First-principles data

Compound; Symmetry; Theory; Mean atomic volume [Å³/atom]
Ta₂Pt₃; I4/mmm; optB86b-vdW; 16.0
La₄YSi₂O₁₂; Cm; SevenNet-0 (machine-learned potential); 14.1
ordered Ta₂.₅Nb₀.₅Si₂; P4/m; r²SCAN; 15.7
Ba2SrGa3; P-1; PET-OMAD-S (machine-learned potential); 36.4
CaLaPdCu; F-43m; revTPSS; 22.5
CaPb2Cl6; C2/m; r²SCAN+rVV10; 29.0
MnPb₂; I4/mcm; r²SCAN; 24.8
Nb₃CuAu₂Zn₆; Cmmm; HSE06; 15.5
MgHgS2; I41/amd; PET-OMAD-S (machine-learned potential); 19.1
ScLaPt₂Al₂; P-3m1; BLYP; 21.4
ZrSi₂C₃; Imm2; PET-OMat-S (machine-learned potential); 12.3
ordered Hf₀.₅Zr₁.₅Pd; P4mm; vdW-DF-cx; 19.3
VOs; Pm-3m; PBEsol; 13.4
Ag₂CuSnS₄; I-4; PBEsol; 21.5
Ba₃GeO; Pm-3m; PBEsol; 29.8
SnTaF6; Fm-3m; r²SCAN; 21.3